r²SCAN predicts that Pd3 Ti1 (Pmmn) ((001) plane strained biaxially by -1.5%) has an energy relative to the unstrained cell of 6.518 meV/atom and a mean in-plane stress, positive in tension of -4.712 GPa.

MACE-MPA-0 (machine-learned potential) gives BaRu2Ga5 (Immm) (+1% biaxial strain in the (001) plane, other dimensions held) an energy relative to the unstrained cell of 1.588 meV/atom and a mean in-plane stress, positive in tension of 1.204 GPa.

MACE-MPA-0 (machine-learned potential) gives Ca3ScNSb2 (Immm) (-0.5% uniaxial strain along [010]) an energy relative to the unstrained cell of 0.176 meV/atom and a uniaxial stress, positive in tension of -0.459 GPa.

MACE-MPA-0 (machine-learned potential) gives Cr2 O8 Sr3 (R-3m) (-0.75% uniaxial strain parallel to [0001]) an energy relative to the unstrained cell of 0.307 meV/atom and a uniaxial stress, positive in tension of -0.911 GPa.

SevenNet-0 (machine-learned potential) predicts that CuAl6 (I4/mmm) (-1.5% biaxial strain in the (001) plane) has an energy relative to the unstrained cell of 2.531 meV/atom and a mean in-plane stress, positive in tension of -1.778 GPa.

PBEsol predicts that Al1 Ba4 Ga3 Mg4 (I4mm) (-1.5% uniaxial strain parallel to [110]) has an energy relative to the unstrained cell of 0.363 meV/atom and a uniaxial stress, positive in tension of -0.278 GPa.

PET-OMat-S (machine-learned potential) gives In1 Mg5 Ni1 (P4/mmm) ((001) plane strained biaxially by -0.75%) an energy relative to the unstrained cell of 0.513 meV/atom and a mean in-plane stress, positive in tension of -0.518 GPa.

r2SCAN+D3(BJ) predicts that SrBi2O4 (C2/m) (-3% biaxial strain in the (100) plane) has an energy relative to the unstrained cell of 10.18 meV/atom and a mean in-plane stress, positive in tension of -2.870 GPa.

CHGNet 0.3.0 (machine-learned potential) predicts that Al1 Ba1 Co1 Zn1 (R3m) ((11-20) plane strained biaxially by +4.5%) has an energy relative to the unstrained cell of 18.42 meV/atom and a mean in-plane stress, positive in tension of 2.786 GPa.

LDA predicts that Cr1 Na2 O4 (R-3) ((0001) plane strained biaxially by -1%) has an energy relative to the unstrained cell of 0.789 meV/atom and a mean in-plane stress, positive in tension of -0.899 GPa.

SOGGA predicts that Cd2 S1 Se1 (R-3m) (sheared by +3% between the [1-100] and [11-20] axes) has an energy relative to the unstrained cell of 1.769 meV/atom and a shear stress of 0.940 GPa.

PBEsol predicts that In3 Pd2 (P-3m1) ((0001) plane strained biaxially by -2.4%) (remark: doubtful) has an energy relative to the unstrained cell of 15.01 meV/atom.

PET-OMat-S (machine-learned potential) predicts that Cd4 Hg1 Te6 Zn1 (P3m1) ([0001] axis strained by +3%, remaining dimensions unchanged) has an energy relative to the unstrained cell of 6.321 meV/atom and a uniaxial stress, positive in tension of 1.871 GPa.

SevenNet-l3i5+D3(BJ) (machine-learned potential) gives COSe (R3m) (+4.5% biaxial strain in the (10-10) plane, other dimensions held) an energy relative to the unstrained cell of 2.810 meV/atom and a mean in-plane stress, positive in tension of 0.249 GPa.

r²SCAN predicts that Ca1 O6 Se1 Zr1 (P312) ((11-20)-plane biaxial strain: +1.6%, cell clamped out of plane) has an energy relative to the unstrained cell of 4.057 meV/atom and a mean in-plane stress, positive in tension of 3.509 GPa.

GFN1-xTB (tight binding) gives As1 In6 P5 (P31m) (sheared by +3% between the [11-20] and [1-100] axes) an energy relative to the unstrained cell of 1.749 meV/atom and a shear stress of 0.715 GPa.

rVV10 gives Ge1 S2 (P4_2/nmc) ([001] axis strained by +3%, remaining dimensions unchanged) an energy relative to the unstrained cell of 1.565 meV/atom and a uniaxial stress, positive in tension of 0.815 GPa.

PBEsol predicts that Pd3Si4 (C2/m) (+3% biaxial strain in the (100) plane) has an energy relative to the unstrained cell of 18.77 meV/atom and a mean in-plane stress, positive in tension of 6.145 GPa.

PET-OMat-S (machine-learned potential) predicts that Al1 F10 Ga1 Na4 (C2/m) (sheared by +5.4% between the [100] and [010] axes) has an energy relative to the unstrained cell of 2.043 meV/atom and a shear stress of 0.913 GPa.

MACE-MPA-0 (machine-learned potential) predicts that ScTaCoSi2 (C2/m) (+1% biaxial strain in the (010) plane) has an energy relative to the unstrained cell of 2.661 meV/atom and a mean in-plane stress, positive in tension of 2.858 GPa.

PET-MAD-S 1.6 (machine-learned potential) predicts that a sheet of NbSe2Cl2 (+1% uniaxial strain in its plane, at right angles to a shortest lattice vector) has an energy relative to the unstrained cell of 0.630 meV/atom and a uniaxial stress, positive in tension of 0.539 N/m.

vdW-DF2 predicts that TaNbAs2 (Imm2) (+2.4% biaxial strain in the (001) plane, other dimensions held) has an energy relative to the unstrained cell of 21.26 meV/atom and a mean in-plane stress, positive in tension of 7.167 GPa.

MACE-MPA-0 (machine-learned potential) gives Co1 Mn2 Pt5 (P3m1) ((0001) plane strained biaxially by +3%) an energy relative to the unstrained cell of 22.41 meV/atom and a mean in-plane stress, positive in tension of 7.564 GPa.

N12 predicts that Hg4 S1 Se2 Te1 (R3m) ((10-10) plane strained biaxially by -0.75%) has an energy relative to the unstrained cell of 0.677 meV/atom and a mean in-plane stress, positive in tension of -0.464 GPa.

PET-MAD-S 1.6 (machine-learned potential) predicts that BaCF (C2/m) (+4.5% shear strain between [100] and [010]) has an energy relative to the unstrained cell of 3.464 meV/atom and a shear stress of 1.087 GPa.

PBEsol gives Au1 Br6 Cu1 (R-3) ((0001) plane strained biaxially by -3%) an energy relative to the unstrained cell of 2.689 meV/atom and a mean in-plane stress, positive in tension of -0.527 GPa.

SOGGA gives Sn6Ge5Si5 (P3m1) (+2% biaxial strain in the (0001) plane) an energy relative to the unstrained cell of 8.723 meV/atom and a mean in-plane stress, positive in tension of 2.726 GPa.

MACE-MPA-0 (machine-learned potential) gives N4 Sc2 Ti3 (P-3m1) ((0001) plane strained biaxially by +1%) an energy relative to the unstrained cell of 3.221 meV/atom and a mean in-plane stress, positive in tension of 4.455 GPa.

GFN1-xTB (tight binding) gives Al3 Ga2 P5 (R3m) (+3.6% uniaxial strain parallel to [11-20]) an energy relative to the unstrained cell of 8.314 meV/atom and a uniaxial stress, positive in tension of 3.317 GPa.

PET-OMAD-S (machine-learned potential) predicts that Ca1 Si1 Zn1 (P6_3/mmc) ((0001)-plane biaxial strain: -2.25%, cell clamped out of plane) has an energy relative to the unstrained cell of 12.25 meV/atom and a mean in-plane stress, positive in tension of -4.615 GPa.

PET-MAD-S 1.6 (machine-learned potential) predicts that Mg3 O8 P2 (Cmce) ((001) plane strained biaxially by +2%) has an energy relative to the unstrained cell of 5.247 meV/atom and a mean in-plane stress, positive in tension of 3.954 GPa.

EAM (force field) gives Co5 Ni3 Pt2 (Amm2) (sheared by +4.5% between the [010] and [001] axes) an energy relative to the unstrained cell of 3.752 meV/atom and a shear stress of 2.352 GPa.